Formula & Symmetry & System & Functional & Remark & Result \\
\hline
Li2MgSi & #216 & - & GGA-PBEsol & - & mean atomic volume 15.9 Å3/atom \\
NbTa2W8 & #12 & - & PET-MAD-S 1.6 (machine-learned potential) & - & min. optical phonon freq. at Γ (imag. as negative) 99.45 cm⁻¹ \\
CrTe2 & #58 & (001) biaxial strain, ε = -0.5% & GGA-PBEsol & not the ground state & lattice constant a 5.508 Å; cell length b 6.483 Å; cell length c 3.864 Å; calculated density 7.394 g cm⁻³; ⟨dNN⟩ 2.615 Å; shortest center-to-vertex distance in the Cr coordination polyhedron 2.615 Å \\
TiCo4Pt & #216 & (111) biaxial strain, ε = -1.5% & r2SCAN+rVV10 & doubtful & magnetization M 1.06 μB/atom \\
NbSi4C5 & #160 & - & GGA-PBEsol & - & D(E) averaged from about 0.2 eV below to about 0.2 eV above EF 0.255 states/eV per atom \\
Ca3La6BC2Sn3 & #12 & - & optB88-vdW & doubtful: it includes the strain energy of another functional's geometry & enthalpy of formation -0.50 eV/atom \\
Y4GeBiSe2 & #10 & - & r²SCAN & - & lattice constant a 7.248 Å; cell length b 4.209 Å; cell length c 7.356 Å; calculated density 6.242 g cm⁻³; ⟨dNN⟩ 2.935 Å \\
Ga7P3As3Sb & Imm2 & - & TM & doubtful: it includes the strain energy of another functional's geometry & enthalpy of formation -0.27 eV/atom \\
MgCo2AsP & #42 & Fmm2-type ordering & PBEsol+DMFT & - & computed energy band gap 0.00 eV \\
ordered Ga0.5Al0.5P0.5Sb0.5 & #26 & - & SG4 & - & Hill-averaged shear modulus GH 35.24 GPa; E_VRH 90.01 GPa; νH 0.277; Vickers hardness predicted by an empirical model 5.321 GPa; polycrystalline longitudinal sound velocity 5.155 km/s \\
GaAl4P4Bi & R3m & - & GFN1-xTB (tight binding) & - & mean atomic volume 24.3 Å3/atom \\
TlCu3Se2 & #12 & (001) biaxial strain, ε = -1.5% & HSE & - & mean atomic volume 20.1 Å3/atom \\
NiPd3Ge4 & #6 & - & DFT-LDA & - & D(E) averaged from about 0.2 eV below to about 0.2 eV above EF 0.304 states/eV per atom \\
Ba2Rh2Zn & #15 & - & PBEsol+DMFT & - & maximum dynamically screened moment of a d shell in the paramagnetic state 0.030 Bohr magnetons; largest equal-time local magnetic moment of any d shell 0.959 Bohr magnetons; quasiparticle mass enhancement 1.067 \\
Hf7AlN2 & #225 & - & PET-MAD-S 1.6 (machine-learned potential) & - & Hill-averaged shear modulus GH 80.19 GPa; E_VRH 201.6 GPa; single-crystal elastic constant C11 236.0 GPa; single-crystal elastic constant C12 89.47 GPa; single-crystal elastic constant C44 85.19 GPa; νH 0.257 \\
T-YNbO4 & - & (001) biaxial strain, ε = +2% & r²SCAN & - & perpendicular strain ε⊥ along the (001) normal -1.226 % \\
YTe & P63/mmc & - & GGA-PBEsol & - & enthalpy of formation -1.41 eV/atom \\
infinite-layer SrCuO2 & #123 & (100) biaxial strain, ε = -3.6% & DFT-LDA & - & mean atomic volume 12.0 Å3/atom \\
PbZnTe2 & #160 & - & SG4 & - & hole effective mass mh* harmonically averaged over directions 0.407 m_0 \\
LaLiIn5 & #123 & - & r²SCAN & - & calculated density 6.706 g cm⁻³; ⟨dNN⟩ 2.989 Å; lattice constant a 4.826 Å; cell length c 7.655 Å; avg. NN distance at the Li site (8 neighbors) 2.846 Å \\
Al & R-3m & at 5 GPa & GGA-PBEsol & - & D(E) averaged from about 0.2 eV below to about 0.2 eV above EF 0.392 states/eV per atom; mean magnitude of the group velocity on the Fermi surface 12.96 10⁵ m/s; ΔH relative to BCC -86.86 meV per atom \\
MnFe2Si & #123 & parallel spin configuration & r²SCAN & - & D(E) averaged from about 0.4 eV below to about 0.4 eV above EF 0.507 states/eV per atom; spin polarization ratio near the Fermi energy 75.70 %; largest local magnetic moment (spin contribution) 3.041 Bohr magnetons \\
USi2 & #65 & - & HSE & - & computed energy band gap 0.00 eV \\
Y2ScZn6Al6 & Fmmm & +1.2% uniaxial strain along [001] & GGA-PBEsol & - & mean atomic volume 17.6 Å3/atom \\